{"compound": "triclinic Ti8O13", "space_group": "P-1", "method": "DFT (r2SCAN)", "remark": "the magnetic order is undecided", "magnetic moment [Bohr magnetons per atom]": 0.0}
{"compound": "orthorhombic Cd3Ba4Na", "space_group": "Pmmm", "method": "DFT (r2SCAN)", "r2SCAN plasma frequency [eV]": 3.30, "ρ(300 K) for 8 nm × 8 nm wire from r2SCAN [uOhm cm]": 63.9, "r2SCAN electron-phonon resistivity at 77 K in the Ziman approximation [uOhm cm]": 12.96, "Drude relaxation time at 300 K [fs]": 8.1, "r2SCAN relative temperature coefficient of the electron-phonon resistivity, d(ln ρ)/dT, at 300 K [% per K]": 0.338, "r2SCAN electrical resistivity anisotropy ratio (max/min)": 1.50}
{"compound": "monoclinic Ga2Bi5O12", "space_group": "C2/m", "method": "DFT (r2SCAN)", "density [g/cc]": 8.91, "energy relative to the most stable decomposition products [meV atom⁻¹]": 61, "cohesive energy per atom [eV/atom]": 4.05, "DOS at the Fermi level [per eV per atom]": 0.33}
{"compound": "cubic FeV3(100)", "space_group": "Pm-3n", "system": "NM calculation", "method": "DFT (PBEsol)", "surface energy γ [J/m2]": 3.3}
{"compound": "parsonsite (Pb2UO10P2)", "method": "DFT (r2SCAN)", "lattice contribution to the thermal conductivity along a at 300 K (Boltzmann transport, r2SCAN functional) [W m⁻¹ K⁻¹]": 1.27, "b-axis lattice thermal conductivity at 300 K from the Boltzmann transport equation with r2SCAN [W m⁻¹ K⁻¹]": 0.95, "κph ∥ c (300 K, BTE, r2SCAN) [W m⁻¹ K⁻¹]": 0.95, "r2SCAN BTE mean free path Λ50 at 50% thermal conductivity accumulation at 300 K [nm]": 16.4, "κL (avg., isotopically pure, 300 K, r2SCAN-BTE) [W m⁻¹ K⁻¹]": 1.05, "τ_4ph⁻¹/τ_tot⁻¹ for heat-carrying modes (r2SCAN-BTE, T = 300 K) [%]": 16.5}
{"compound": "Hf2ZrN2", "space_group": "R-3m", "method": "HSE06, intrinsic part, bands filled at 300 K", "HSE06 SHC [ħ/e S/cm]": -499, "SHC for spin along the spin-current direction (HSE06) [ħ/e S/cm]": 133}
{"compound": "monoclinic BiAlB2O6", "space_group": "C2", "method": "HSE06 with spin-orbit coupling where it matters, over all directions", "conduction-band effective mass [mₑ]": 1.78}
{"compound": "monoclinic TiMgDy2O6", "space_group": "P21/c", "method": "DFT (r2SCAN)", "V/N [Å^3/atom]": 11}
{"compound": "chalcopyrite AgGaSe2", "space_group": "I-42d", "experiment": "band gap = 1.83 eV (direct)", "method": "hybrid DFT (HSE06)", "computed VBM–CBM gap [eV]": 1.4}
{"compound": "monoclinic CuGdS2(102)", "space_group": "P21/c", "method": "DFT (r2SCAN)", "E_vac − E_VBM [eV]": 4.8}
{"compound": "monoclinic V2CuTe4", "space_group": "Pm", "method": "DFT (r2SCAN)", "bulk modulus B [GPa]": 51}
{"compound": "tetragonal SnLaBa", "space_group": "I4/mmm", "method": "DFT (PBEsol)", "bulk modulus B [GPa]": 30}